Computed values

We ran WC on a (1 1 0)-oriented surface of Y2ZnAl [P4/mmm] (7.5 Å film) and found that its theoretical VBM–CBM gap is 0.0 eV. When LaTlInBiSe4 [P2/m] is calculated with HSE06, the theoretical VBM–CBM gap is 0.7 eV.